crystal & functional & remark & hopping rate per path for step descent at 25 °C [s⁻¹] & hopping rate per path for step descent at 100 °C [s⁻¹] & hopping rate per path for step descent at 250 °C [s⁻¹] & hopping rate per path for step descent at 400 °C [s⁻¹] \\
\hline
a single Ag adatom at a B step (with a triangular microfacet) of Ru(0001) & transition-state theory on r²SCAN+rVV10 with PBEsol's prefactor & this method missed its lab check on barriers; the slab's magnetism may be an artefact & 330 & 27000 & 4.2e+06 & 6.9e+07 \\
a single Pt adatom at a B step (with a triangular microfacet) of Au(111) & transition-state theory on r²SCAN+rVV10 & this method missed its lab check on barriers; the adatom is metastable, as it's lower once it enters or rearranges the surface & 0.11 & 52 & 57000 & 2.8e+06 \\
a single Zn adatom at a close-packed step of Rh(100) & transition-state theory on RPBE with PBEsol's prefactor & the same calculation in r2SCAN+rVV10 missed its lab check on barriers & 35 & 6100 & 2.2e+06 & 5.6e+07 \\
a single Cr adatom at an A step (with a square microfacet) of Al(111) & transition-state theory on r²SCAN+rVV10 & this method missed its lab check on barriers & 1.9e+06 & 3.2e+07 & 8.1e+08 & 4.8e+09 \\